DFT results

Formula & Space group & System & Theory & Remark & Result \\
\hline
TaMoO4 & I41md & - & hybrid DFT (HSE06) & - & magnetic moment 0.0 Bohr magnetons per atom \\
CuAu2GeP2 & Pc & - & r2SCAN+rVV10 & - & ΔHf -0.1 eV/atom \\
WFeSi & #40 & - & DFT (r2SCAN) & - & ΔHf -0.3 eV/atom \\
MnInO2(BO3) & P21/c & - & r2SCAN+U & the magnetic order is undecided & site magnetic moment (max.) 2.62 Bohr magnetons; magnetization 0.44 T; energy by which FM order is favored over the best competing order 0.0 meV per magnetic atom \\
Ni3Mo8N12 & #148 & - & DFT (r2SCAN) & - & atomic volume 10 Å^3/atom \\
Fe3Pt8Al & #10 & - & DFT (r2SCAN) & - & ΔHf -0.5 eV/atom \\
CaMg6V5O12 & #8 & - & r2SCAN+U & - & site magnetic moment (max.) 2.22 Bohr magnetons; magnetization 0.00 T; energy by which FM order is favored over the best competing order -193 meV per magnetic atom \\
K3Cu8Co2S8 & I4/mmm & - & DFT (r2SCAN) & the magnetic order is undecided & magnetic moment 0.2 Bohr magnetons per atom \\
PtO(NO3)2 & Cmme & - & r2SCAN+rVV10 & - & ΔHf -0.2 eV/atom \\
CoMo2S4 & C2/m & - & DFT (r2SCAN) & - & theoretical density 5.69 g/cm^3; ΔE vs. competing phases 94 meV atom⁻¹; cohesion energy 4.72 eV/atom; electronic DOS g(EF) 0.47 per eV per atom \\
Li2BeCl4 & #31 & - & r2SCAN0 & - & atomic volume 21 Å^3/atom \\
MgScTaO5 & #2 & - & r2SCAN+U & - & ΔHf -3.4 eV/atom \\
Nb2MoTe4 & I4/mmm & - & r2SCAN+rVV10 & - & magnetic moment 0.0 Bohr magnetons per atom \\
Mn3Ru3Sn2 & #187 & - & DFT (r2SCAN) & - & magnetic moment 0.0 Bohr magnetons per atom \\
ScPdB & #63 & - & DFT (r2SCAN) & - & ΔE vs. competing phases 79 meV atom⁻¹; electronic DOS g(EF) 0.44 per eV per atom \\
LaScCo2C2 & #115 & (100) surface plane, spin-paired calculation & DFT (PBEsol) & - & surface energy 2.0 J/m^2 \\